Formula; Case; Functional; Remark; Unrelaxed trap level (0 → +1, initial-state geometry) above the valence band top of amorphous InGa3Zn2O8 [eV]; Reorganization energy in the final charge state, q = 0 → +1 [eV]; Mass-weighted distortion ΔQ (+1/0) [amu^½ Å]
near-interface oxygen vacancy in a-HfO2/a-InGa3Zn2O8; layer: amorphous HfO2, distance from interface 2: 0.9 Å, bonded atoms: 2 Hf + 1 Zn; hybrid DFT (HSE06); "one site in one model; one charge is only metastable; not converged with the cell's size; this method missed its lab check; includes rebonding"; 1.42; 1.49; 11.6